compound, symmetry, case, functional, remark, result, experimental value
Ni, Fm-3m, -, SCAN, -, average DOS within approximately ±0.4 eV of the Fermi level 1.146 states/eV per atom; spin polarization around the Fermi energy -73.31 %; max. atomic spin moment ms 0.722 Bohr magnetons, "ordered moment 0.6 μB (fcc, for Ni, 0 K, neutron diffraction)"
LaRuSi, P4/nmm, "Fe substituting for Ru, 1 in 8", SCAN, -, average DOS within approximately ±0.4 eV of the Fermi level 0.635 states/eV per atom, -
SnHfGe2, "R3m, no. 160", "In substituting for Hf (In(Hf)), 1-in-7 replacement", r2SCAN meta-GGA, -, average DOS within approximately ±0.4 eV of the Fermi level 0.232 states/eV per atom, -
Au4CuAgSn6, "P3m1, no. 156", -, DFT-LDA, -, average DOS within approximately ±0.4 eV of the Fermi level 0.350 states/eV per atom, -
PdNiSi2, "P2_1/m, no. 11", "Ga substituting for Si (Ga(Si)) (8-fold site), 12.5% Ga doping", r2SCAN meta-GGA, -, average DOS within approximately ±0.4 eV of the Fermi level 0.282 states/eV per atom, -
CaPd2Si2, "I4/mmm, no. 139", "neutral Si vacancy (V(Si)), 25-atom simulation cell", TPSS, -, average DOS within approximately ±0.4 eV of the Fermi level 0.496 states/eV per atom, -
kesterite-type Cu2NiSnSe4, -, "Al substituting for Sn (Al(Sn)), 1-in-4 replacement", GGA-PBEsol, -, average DOS within approximately ±0.4 eV of the Fermi level 0.618 states/eV per atom, -
Mn, Im-3m, -, GGA-PBE, doubtful, average DOS within approximately ±0.4 eV of the Fermi level 1.968 states/eV per atom, -
SnSi3, "C2, no. 5", "neutral Sn interstitial (Sn(i)), 32-atom simulation cell", r2SCAN meta-GGA, -, average DOS within approximately ±0.4 eV of the Fermi level 0.212 states/eV per atom, -
B2 CoFe, -, -, GGA-PBE, doubtful, average DOS within approximately ±0.4 eV of the Fermi level 0.695 states/eV per atom; spin polarization around the Fermi energy -56.38 %, -
Pt5SSe5Te4, "Cm, no. 8", "Sb substituting for Pt (Sb(Pt)) (next to 2 Se and 4 Te), 20% Sb doping", PBE+D3(BJ), -, average DOS within approximately ±0.4 eV of the Fermi level 0.349 states/eV per atom, -
AuBiTe4, P2/m, "neutral Te vacancy (3-fold site), 24-atom cell", GGA-PBEsol, -, average DOS within approximately ±0.4 eV of the Fermi level 0.418 states/eV per atom, -